DFT results

| formula | theory | ε$_{d}$ − E$_{F}$ of surface-layer Ta [eV] |
|---|---|---|
| Ta(100) surface | r²SCAN+rVV10 | 0.92 |